DFT results

compound	symmetry	theory	result
Mn₂IBrCl₂	R3m, no. 160	r2SCAN+U+rVV10	nearest neighbours (Mn–Cl) 2.59 Å; nearest neighbours (Mn–Br) 2.70 Å; nearest neighbours (Mn–I) 2.86 Å
C₁₀H₁₇NO₅S	C2, no. 5	HSE06	theoretical least direct gap 5.21 eV; theoretical band gap with spin-orbit coupling 5.21 eV
Tl₂IBr₃	Ibam, no. 72	r2SCAN+rVV10	formation energy -0.63 eV per atom
La₂O₂(O₂)	Amm2, no. 38	r²SCAN	electrons per atom (filled shells, La 5d) 1.1; band centre from the valence band top (filled shells, La 5d) -2.52 eV; electrons per atom (filled shells, La 4f) 0.2; band centre from the valence band top (filled shells, La 4f) -1.65 eV; electrons per atom (filled shells, O 2p) 4.5; band centre from the valence band top (filled shells, O 2p) -2.44 eV
arsenic triselenide	R-3m, no. 166	r2SCAN+rVV10	mean Bader basin volume (As) 17.4 Å³; mean Bader basin volume (Se) 26.9 Å³
CaPdSn	P-62m, no. 189	r²SCAN	elastic constant (C11) 116 GPa; elastic constant (C12) 62.0 GPa; elastic constant (C13) 53.4 GPa; elastic constant (C33) 108 GPa; elastic constant (C44) 36.6 GPa
ScNi₆Ge₆	P6/mmm, no. 191	r²SCAN	plasma frequency 2.87 eV; rms Fermi velocity 3.82 ×10⁵ m/s; resistivity times mean free path 25.5 ×10⁻¹⁶ Ω m²; lowest plasma frequency 2.20 eV; highest plasma frequency 3.87 eV; resistivity times mean free path along best axis 16.0 ×10⁻¹⁶ Ω m²
C2H7N	P21/c	r2SCAN+rVV10 shifted to the HSE06 gap	refractive index at long wavelengths 1.56; electronic permittivity 2.43; refractive index at 589 nm 1.57; birefringence at long wavelengths 0.012; birefringence at 589 nm 0.013; Abbe number 68
lanthanum selenite	P-1, no. 2	r²SCAN	electron effective mass 4.00 electron masses
TlMnCr₂O₈	C2/m, no. 12	r2SCAN+U	electron mass (along b) 5.8 m_e; electron mass (at 3° from a) 9.1 m_e; electron mass (at 3° from the normal to the ab plane) 32 m_e
Ta₆FeIn	Pm-3, no. 200	r2SCAN with spin–orbit coupling	orbital moments (spins along a, Fe) 0.070 μB
MgNiPt2	Cmmm	r²SCAN	plasma frequency 5.93 eV; rms Fermi velocity 5.70 ×10⁵ m/s; resistivity times mean free path 8.90 ×10⁻¹⁶ Ω m²; lowest plasma frequency 5.51 eV; highest plasma frequency 6.45 eV; resistivity times mean free path along best axis 7.33 ×10⁻¹⁶ Ω m²
ThAgAsO	P4/nmm, no. 129	r²SCAN	volume 18.3 Å³ per atom
Y₃Mg₃ZnGa₂	P-62m, no. 189	r²SCAN	mean Bader basin volume (Y) 18.3 Å³; mean Bader basin volume (Mg) 8.5 Å³; mean Bader basin volume (Zn) 43.3 Å³; mean Bader basin volume (Ga) 39.2 Å³
MgNi₃	R-3m, no. 166	r²SCAN	nearest neighbours (Ni–Ni) 2.35 Å; nearest neighbours (Mg–Ni) 2.73 Å
SrScGa	P4/nmm, no. 129	r²SCAN	mean Bader basin volume (Sr) 23.9 Å³; mean Bader basin volume (Sc) 14.4 Å³; mean Bader basin volume (Ga) 47.7 Å³
HgIn₄Se₃	Pmn2₁, no. 31	r2SCAN+rVV10	mean Bader charge (Hg) -0.51 e; mean Bader charge (In) 0.80 e; mean Bader charge (Se) -0.90 e
β-brass (CuZn)	Pm-3m	r²SCAN	mean Bader charge (Cu) -0.17 e; mean Bader charge (Zn) 0.17 e
La4AlSn8	Pmm2	r²SCAN	shear modulus 32.7 GPa; Young's modulus 82.0 GPa; Poisson ratio 0.25; density 6.74 g/cm³; hydrostatic bulk modulus 54.5 GPa; universal anisotropy index 0.41
K₆Au₂ICl₃	C2/m, no. 12	r2SCAN+rVV10	nearest neighbours (K–Cl) 3.10 Å; nearest neighbours (K–Au) 3.28 Å; nearest neighbours (K–I) 3.39 Å
NbNi₁₄Cu	P4/mmm, no. 123	r²SCAN	formation energy -0.01 eV per atom
PdPt₃	Cmmm, no. 65	r²SCAN	interband ε2 (0.5 eV) 105; interband ε2 (0.75 eV) 65; interband ε2 (1 eV) 48; interband ε2 (1.25 eV) 37; interband ε2 (1.5 eV) 28; interband ε2 (2 eV) 20
Sr₄Pd₄O₁₁	Pm, no. 6	r²SCAN	distance to the next valence band 0.03 eV
Mg7In4Sn	P-3m1	r²SCAN	states at the Fermi level 0.39 per eV per atom